Computed values

| Compound | Symmetry | System | Method | Result |
|---|---|---|---|---|
| In2Al3As4Sb | R3m | on the lattice of In2Al3P4Sb | SevenNet-l3i5 (machine-learned potential) | lowest optical phonon at the zone centre (negative if imaginary) 24.51 cm⁻¹ |
| In5GaP4Bi2 | P3m1, #156 | - | r2SCAN | lowest optical phonon at the zone centre (negative if imaginary) 17.31 cm⁻¹ |
| Al2TeSe4 | I4/m | -1% uniaxial strain along [110] | PBEsol | lowest optical phonon at the zone centre (negative if imaginary) 92.59 cm⁻¹; mean electronic relative permittivity 9.691; long-wavelength refractive index (mean over directions) 3.113 |
| Al3PAs2 | I-4m2 | +1.6% biaxial strain in the (110) plane, other dimensions held | r2SCAN | lowest optical phonon at the zone centre (negative if imaginary) 103.9 cm⁻¹ |
| MgCd2ZnTe4 | Pmm2 | - | PBEsol | lowest optical phonon at the zone centre (negative if imaginary) 34.54 cm⁻¹ |
| CaPdGa2Si | I4mm, #107 | - | PBEsol | lowest optical phonon at the zone centre (negative if imaginary) 117.4 cm⁻¹ |
| CaLuNO | Pmma, #51 | - | r2SCAN | lowest optical phonon at the zone centre (negative if imaginary) 61.77 cm⁻¹; mean electronic relative permittivity 4.672; long-wavelength refractive index (mean over directions) 2.161 |
| HfZr2NbN4 | Pmm2 | - | PET-OMat-S (machine-learned potential) | lowest optical phonon at the zone centre (negative if imaginary) 132.3 cm⁻¹ |
| Sc5SbAs4 | Immm, #71 | - | r2SCAN | lowest optical phonon at the zone centre (negative if imaginary) 77.95 cm⁻¹ |
| Ge2P2Te5 | P-3m1, #164 | - | BEEF-vdW | lowest optical phonon at the zone centre (negative if imaginary) -116.0 cm⁻¹ |
| Sn2Ge5Si | P3m1, #156 | - | r2SCAN | lowest optical phonon at the zone centre (negative if imaginary) 44.02 cm⁻¹ |
| Zr3S2Se4 | P3m1, #156 | - | r²SCAN+D3(BJ) | lowest optical phonon at the zone centre (negative if imaginary) 21.80 cm⁻¹ |
| WMo3Ru4 | P-6m2 | - | HSE06 | lowest optical phonon at the zone centre (negative if imaginary) 54.87 cm⁻¹ |
| Mg2Cd2Se2TeS | P1, #1 | - | r2SCAN | lowest optical phonon at the zone centre (negative if imaginary) 52.79 cm⁻¹ |
| MgTi2O4 | Fd-3m, #227 | under uniaxial strain of +1% in the [001] direction | GFN1-xTB (tight binding) | lowest optical phonon at the zone centre (negative if imaginary) 69.08 cm⁻¹ |
| W2NiAl3 | R-3m, #166 | under uniaxial strain of -3% in the [0001] direction | r2SCAN | lowest optical phonon at the zone centre (negative if imaginary) 122.4 cm⁻¹ |